Simulation summary

At the PBE level, TaNb2BiO10 (P-4) (remark: doubtful) shows a hole eff. mass (directional harmonic avg.) of 2.098 m0.
At the r²SCAN level, monoclinic MgZn2O3 (No. 8) (Cm ordering, 39% unlike pairs) (remark: doubtful: it includes the strain energy of another functional's geometry) shows a formation enthalpy of -2.08 eV atom⁻¹.
According to HSE06, Sc3LaO6 (R3) has a calculated minimum direct energy gap of 6.015 eV.
At the r²SCAN level, AuCu3-type YIn3 (remark: doubtful) shows an average band velocity magnitude at EF of 6.804 10⁵ m/s.
According to r2SCAN+rVV10, rhombohedral Mn2P2S3Se3 (No. 146) (biaxial ε∥ = +1%, (0001) plane) has a net spin moment of 0.00 μ_B/atom.
At the PET-OMAD-S (machine-learned potential) level, tetragonal Ti4Nb3Al9 (No. 123) (biaxial ε∥ = -3%, (001) plane) shows an average volume per atom of 15.5 Å3/atom.
According to WC, tetragonal SnS2 (No. 122) (biaxial ε∥ = -1.2%, (001) plane) has an average volume per atom of 27.3 Å3/atom.
According to MACE-MPA-0 (machine-learned potential), tetragonal Sr3Ru2SnO9 (No. 123) has a formation enthalpy of -2.03 eV atom⁻¹.